First-principles data

harmonic transition-state theory on r2SCAN+rVV10//rev-vdW-DF2 predicts that the elementary step H2O* + * → OH* + H* on Pt(111) (remark: the same calculation in rev-vdW-DF2 missed its lab check on barriers) has a log10(k_1/s⁻¹), forward step, T = 200 °C of 3.4, a log10(k_1/s⁻¹), forward step, T = 300 °C of 4.8, a log10(k_1/s⁻¹), forward step, T = 400 °C of 5.8, a log10(k_rev/s⁻¹) at 300 °C, per site at unit coverages of 9.2 and a common logarithm of the reaction probability per molecule striking the surface from the gas at 300 °C of -5.5.
DLPNO-CCSD(T)/CBS//B3LYP-D4 plus ωB97M-V/SMD solvation gives the GeH2(GeH3)-GeH3 + H2O2 reaction in water (Ge–Ge bond oxidation, Ge cluster model) (extra explicit H2O: 3, etchant: 1 mol/L, mechanism: one-step oxidation) (remark: this method missed its lab check; B3LYP-D4 and ωB97M-V disagree, so the saddle may be misplaced; ωB97M-V's barriers for Ge and SiGe are far above those from measured etch rates) an overall free-energy barrier ΔG‡ (25 °C, largest climb from the reactants or any earlier minimum) of 159.8 kJ mol⁻¹ and a common logarithm of the transition-state theory (TST) rate per bond per second in 1 molar etchant at 25 °C of -15.2.
DD-RSH-CAM predicts that Li on Ga's site in wurtzite GaN (P63mc) has a free-to-bound emission linewidth at 300 K (electron capture in charge state -1) of 0.54 eV.
ωB97M-V//ωB97X-D3(BJ) predicts that the gas-phase dissociation GeH2Me2⁺ → GeH2Me + CH3⁺ (remark: not checked against measurements) has a dissociation energy at 0 K of 3.49 eV.
HSE06 hybrid DFT gives the (-212) twin grain boundary in monoclinic HfO2 (remark: not checked against measurements; may depend on the cell's size) an E_GB of 1.378 J m⁻².
DFT-LDA gives rutile-structured TiO2 with 2 aluminum substituted for titanium and 1 missing oxygen atom per 8 formula units (lowest-energy config. found, (110) film, ε_biaxial = +2%, SG Cm, ideal rutile axes a ≤ b) (remark: not checked against measurements; the cell is polar, so this may be a frozen ferroelectric's response; undoped rutile TiO2 comes out much too soft; includes local shifts around the defects) an ionic polarisation (point-charge model, formal valences) of 13.8 μC/cm².
PBE0-D3(BJ) predicts that the gas-phase reaction La(OSiMe3)3 → La(OSiMe3)2 + OSiMe3 (remark: not checked against measurements) has a BDE_298 of 513.4 kJ mol⁻¹ and a reaction entropy ΔS_r (298 K, 1 bar) of 195 J/(mol K).
HSE06 on r2SCAN geometries predicts that an O atom (bonded to 1 In, 1 Ga and 1 Zn; 3.26 Å from the defect) at an O vacancy (charge +2; the missing O was bonded to 1 In and 3 Zn; nearest metals Zn at 2.0 Å, In at 2.2 Å, Zn at 2.4 Å, Zn at 2.7 Å and Zn at 3.3 Å) in amorphous form of InGaZnO4 (remark: such values missed their lab check; a learned potential made the glass; includes a lasting rearrangement of the glass; the sign means little, as η is near 1) has a ¹⁷O quadrupolar coupling constant C_Q of -3.21 MHz.